Computed values

Zn4Pt2Ac [P42/mnm] was studied in DFT-r2SCAN, where its ΔHf equals -0.72 eV/atom.
Within G0W0@r2SCAN, BiBa2O4 [I4/mmm] is found to have a G0W0 band narrowing at the Fermi level (r2SCAN starting point) of -9 %, a width of the occupied bands in r²SCAN-based single-shot GW of 1.61 eV and a quasiparticle residue ZF at the Fermi surface in G₀W₀ starting from r2SCAN of 0.619.